Simulation summary

With r2SCAN+rVV10, we obtain for an In dangling bond on an In atom backed by two As and two O, near the interface of Al<sub>2</sub>O<sub>3</sub> with In-terminated InAs(001) (1.0 Å into the InAs from interface 1, the upper cation-terminated (001) face of InAs against Al2O3, total charge 0, reaction: In• + HF → In-F + H) (remark: one path at one site in one model; the released atom ends up bonded, not free; an end point may not be fully relaxed; may include a change elsewhere in the stack; a carrier stays in the bands, so the reacting atoms have another charge; not checked against measurements) an activation energy for the reverse reaction, E<sub>a</sub>,r of 0.33 eV. Calculations on an N atom (bonded to 3 H, and to Si of the surface) of intact adsorbed NH3 on bare β-Si<sub>3</sub>N<sub>4</sub> (10-10) surface (coverage 0.76 per nm²) with r2SCAN ΔSCF on r2SCAN+rVV10 geometries (remark: its lab check passed, but had no case like this) yield a N 1s binding energy (referenced to the vacuum level of the adsorbate-free surface, calibrated to one measured line) of 409.04 eV, a ΔBE(N 1s) vs. the substrate peak of 5.53 eV, an initial-state contribution to the substrate-referenced nitrogen 1s binding-energy shift of 3.82 eV and a final-state contribution to the N 1s core-level shift relative to the substrate peak of 1.71 eV. With HSE06 hybrid DFT, we obtain for v<sub>O</sub>-mediated C<sub>O</sub> diffusion in cubic yttrium oxide (path: the lowest for long-range travel, charge -2) (remark: a rival form or path lies close; not checked against measurements) a pressure derivative of the migration barrier, dE_m/dP of 5.4 Å³, a biaxial strain sensitivity of the activation energy for migration, (001) plane, tension positive, signed minimum over orientations of -136 meV/%, a strain derivative of the migration barrier for biaxial strain in the (001) plane (tensile positive), maximum over orientations of 28 meV/%, a minimum strain derivative of the migration barrier over orientations, uniaxial stress along [110] (tensile strain positive) of -103 meV/% and a (∂E<sub>m</sub>/∂ε)_max over orientations, uniaxial stress along [110], tension positive of 56 meV/%. With r2SCAN-D4//ωB97X-D3(BJ), we obtain for the ligand redistribution RuOF<sub>4</sub>(g) + SiCl<sub>4</sub>(g) → RuOClF<sub>3</sub>(g) + SiCl<sub>3</sub>F(g) (remark: not checked against measurements) a 298 K reaction enthalpy of -88.5 kJ/mol. Calculations on the protonolysis reaction Mo(CH<sub>2</sub>CHCH<sub>2</sub>)<sub>4</sub>(g) + HI(g) → Mo(CH<sub>2</sub>CHCH<sub>2</sub>)<sub>3</sub>I(g) + CH<sub>3</sub>CHCH<sub>2</sub>(g) with PBE0-D3(BJ)//ωB97X-D3(BJ) (remark: the same calculation in ωB97M-V missed its lab check on activation energies) yield a H(TS) − ΣH(isolated starting reactants) at 298 K for step 1 of 2 on the singlet path of 34.0 kJ/mol. With r2SCAN meta-GGA, we obtain for R3m InGaZnO<sub>4</sub> with Ta substituted for 4% of the In atoms (4.9×10²⁰ cm⁻³) (crystal with Ga and Zn in separate layers, periodic array of neutral dopants, at the undoped r2SCAN lattice, no spin-orbit coupling) (remark: not checked against measurements; the Fermi level is uncertain) an electron Fermi energy referenced to the conduction band edge of 1.062 eV. Calculations on *Al(C2H5)2 + *RuF5 → *Al(C2H5)2F + *RuF4 on the mixed Al/Ru-terminated RuAl(110) surface with r2SCAN+rVV10//rev-vdW-DF2 (remark: the same calculation in rev-vdW-DF2 missed its lab check; a lower minimum lies just before the saddle; no saddle was found on the path; the slab's lower magnetic state isn't used; further bonds break past the saddle; the top lies below the separated reactants or products) yield an activation energy along the proposed path, from separately adsorbed reactants of -0.37 eV. With HSE06 hybrid DFT, we obtain for the point defect Mn<sub>Zn</sub> in indium gallium zinc oxide (R3m, No. 160) (ordered model, charge +1, 4 unpaired electrons) (remark: its small supercell probably lowers the symmetry) a 5th shortest Mn–O interatomic distance of 2.06 Å and a k<sub>stretch</sub>(Mn–O) for the 5th nearest O of 1.8 eV/Å². Calculations on thermal ALD of Pt on Pt(111) from Pt(CH2CHCH2)2, then CH3CH2I, then H2 (doses: 10 Pa for 2 s then 100 Pa for 10 s then 100 Pa for 10 s, with 5 s purges) with a mean-field microkinetic model on RPBE//rev-vdW-DF2 (worse than guessing on published processes) (remark: this model missed its lab check; the precursor already loosens a ligand as it lands; the model has no sink for the precursor's carbon, so any that stays limits growth; no sign that the precursor is stable) yield a maximum ALD window temperature in a 50–400 °C scan of 100 °C. With B3LYP-D4/C-PCM, we obtain for the sixth transition state in the aqueous cleavage of the Si-N bond of Si(NHSiH3)(NH2)2-NHSiH3 (a cluster model of silicon nitride) by two HF (3 further explicit waters, etchant at 1 mol/L, its parts already together, associative path; at this point: Si-N breaks) a Si–N(leaving group) distance of 2.487 Å and an imag. freq. (abs. value) of 108 1/cm. With r2SCAN with HSE06 band edges, we obtain for the point defect As<sub>O</sub> in ordered PbZr<sub>0.5</sub>Ti<sub>0.5</sub>O<sub>3</sub> (R3m, No. 160) (on the 9b site with 1 Zr + 1 Ti + 1 Pb neighbours at a mean 2.19 Å, in the growth that favours it most, with chemical potentials relative to the elements of -0.07 eV for As and -2.35 eV for O) (remark: an unsure finite-size correction; not checked against measurements) a formation energy at the VBM for charge state +7 of -8.23 eV. With LDA on rescaled PBEsol geometries, we obtain for the densely packed B-step with triangular microfacets on the Ti termination of the (111) surface of titanium nitride (Fm-3m, No. 225) (unreconstructed, one layer high, from the vicinal (332) surface with terraces 13.8 Å wide, second lowest-energy edge termination in PBEsol at midway chemical potentials, whose least coordinated atom is Ti with 2 neighbours, with 0.33 fewer N atoms per period than the crystal and its terraces would have) (remark: such dipoles came out smaller than the few measured ones) a step dipole moment per repeat unit (positive when it reduces the work function) of 0.493 D. Calculations on B on Si's site next to Mg on Si's site in 4H-SiC (P63mc) (on the quasi-cubic site of Si and the quasi-cubic site of Si, net spin 1 μB at charge -2 and 0 μB at charge -3, in a metastable form at charge -3) with r2SCAN meta-GGA (remark: the pair isn't bound at some charges; such energies were too low in their lab check) yield a vertical emission energy for radiative capture of an electron by the defect in charge state -2 of 0.42 eV, a vertical excitation energy from the defect level to the CBM, initial charge state -3 of 1.17 eV, a vertical luminescence energy for valence-band hole capture, initial defect charge -3 of 1.44 eV and an E<sub>opt</sub> (vertical), hole photoionization to the valence band from charge -2 of 2.19 eV. With ωB97M-V//ωB97X-D3(BJ), we obtain for the product complex (PC) for the ligand exchange Ga(C<sub>2</sub>H<sub>5</sub>)(CH<sub>3</sub>)<sub>2</sub>(g) + Zn(C<sub>2</sub>H<sub>5</sub>)<sub>2</sub>(g) → Ga(C<sub>2</sub>H<sub>5</sub>)<sub>2</sub>(CH<sub>3</sub>)(g) + Zn(C<sub>2</sub>H<sub>5</sub>)(CH<sub>3</sub>)(g) (singlet) (remark: not checked against measurements) a 298 K enthalpy referenced to the isolated reactants of -34.9 kJ/mol. Calculations on the elementary step SiH<sub>3</sub>Cl* → SiH<sub>3</sub>* + Cl* on the Si-terminated (10-12) surface of TaSi<sub>2</sub> at a preadsorbed Si coverage of 11.8 nm⁻² (1.53 nm² cell) with rev-vdW-DF2 (remark: this method missed its lab check on clean surfaces' barriers; it binds differently on the clean surface) yield a difference in gas-referenced transition-state energy between the covered and clean surfaces (covered − clean) of 0.69 eV. Calculations on one He atom captured by the Ta monovacancy in tantalum nitride (P-62m, No. 189) (the lowest of the inequivalent Ta sites, He next to 6 N and 2 Ta) with r2SCAN meta-GGA yield a closest He-N contact of 2.26 Å, a closest He-Ta contact of 2.83 Å and an off-centre distance of helium from the closest ideal tantalum site (vacated) of 0.00 Å.